Computed values

Compound	Space group	System	experiment	Functional	Remark	Result
In8BiAs9	Cm	middle impurity pair	-	DFT-HSE06	doubtful: it includes the strain energy of another functional's geometry	energy of the pair relative to the two isolated defects -0.103 eV
Hf2RuRh	Fm-3m	-	-	r²SCAN+rVV10+SOC	-	V/N 16.8 Å3/atom
FeB	I41/amd	-	FeB (Pnma): band gap 0 eV (a metal, no gap)	PBEsol+DMFT	-	calculated VBM–CBM gap 0.00 eV
RbNaCdO2(001) slab	C2/c	thickness t = 7.2 Å	-	DFT-HSE06	-	electron affinity χ 1.83 eV
Ba5Sr2Au2(11-20) slab	P-3m1	thickness t = 6.7 Å	-	DFT-r2SCAN	-	vacuum work function 2.41 eV
Pt2AgS3	P-3m1	-	-	DFT-PBEsol	-	G_VRH 25.15 GPa; modulus of elasticity (Hill average) 67.95 GPa; C11 143.3 GPa; C12 62.96 GPa; C13 54.21 GPa; C33 84.19 GPa
ordered CaPt2Sn0.5Si1.5	P-4m2	neutral Si monovacancy (4-fold site), periodic cell with 30 atoms	-	DFT-PBEsol	-	DOS within ~0.4 eV of EF 0.447 states/eV per atom
ZrOTe	P4/nmm	2D sheet, 2-layer slab	-	r²SCAN+D3(BJ)	-	cleavage energy 0.43 J m⁻²